DFT results

Q: What does r2SCANh give for FeAu2(CN)4 (C2/m)?
A: The energy gap at the r²SCANh level is 1.41 eV and the ΔE_g (smallest vertical gap minus band gap, r²SCANh) is 0.13 eV.